We ran HSE06 on the Sr_Si defect in Si (charge state +1, 1 unpaired electron, off-center Sr) (remark: rough, as its spin state depends on the k-points) and found that its distance from Sr to Si (the nearest Si among the neighbors of Sr and of its starting site) is 2.93 Å, its distance from Sr to Si (the 2nd nearest Si among the neighbors of Sr and of its starting site) is 2.96 Å and its distance from Sr to Si (the 3rd to 4th nearest Si among the neighbors of Sr and of its starting site) is 3.05 Å.